DFT results

## amorphous HfO2 with 6.7 OH per nm², reacted HCl (split into Cl (on Hf) and H (on O)), coverage 0.84 per nm²
r2SCAN on r2SCAN+rVV10 geometries results
remark: one small patch, and a learned potential made the glass; other products may be lower
adsorption-induced vacuum level shift ΔE_vac (relative to the surface without adsorbate): 0.24 eV